Calculated properties

methylated amorphous SiO2 (a model of SiOCH), with 2.8 Si-CH3 and 1.4 OH per nm², H2 adsorbed on a full inhibitor layer of bis(dimethylamino)dimethylsilane (bound by SiMe2(NMe2)2 + H* → SiC4H12N* + C2H7N; 0.7 per nm²), 1.45 nm² cell
functional: ωB97M-V//r2SCAN+rVV10
remark: r2SCAN+rVV10 missed its lab check on layers' densities and losses; one patch of a glass that a learned potential made; the slab may have a lower form
molecular adsorption energy (negative if bound): -0.07 eV

clean Ru(0001), methoxo(methyl)bis(methylcyclopentadienyl)hafnium adsorbed on a full inhibitor layer of acetylacetone (enol) (bound by Hacac → C5H7O2* + ½ H2; 2.5 per nm²), less one molecule per cell,, lateral cell area: 1.57 nm²
functional: optB88-vdW//r2SCAN+rVV10
remark: not checked against measurements
molecular adsorption energy (negative if bound): -1.26 eV

clean W(110), bis(ethylcyclopentadienyl)ruthenium adsorbed, lateral cell area: 1.13 nm²
functional: rev-vdW-DF2//r2SCAN+rVV10
remark: this method missed its lab check on desorption; crowded by its periodic images; the adsorbed molecule has a nearly broken bond
molecular adsorption energy (negative if bound): -3.82 eV

amorphous Si3N4 with 4.3 NH2 and 4.3 NH per nm², tris(tert-butoxy)(hydroxy)silane adsorbed, 1.16 nm² cell
functional: ωB97M-V//r2SCAN+rVV10
remark: not checked against measurements; crowded by its periodic images; one patch of a glass that a learned potential made; the slab has a lower form
molecular adsorption energy (negative if bound): -1.52 eV